{"compound": "ZnCl/W(110) adsorption system", "method": "rev-vdW-DF2", "d_min(Zn–W), adsorbate Zn to surface W [angstrom]": 2.67, "d_min(Cl–W), adsorbate Cl to surface W [angstrom]": 2.52, "intra-adsorbate Zn–Cl bond length [angstrom]": 2.42}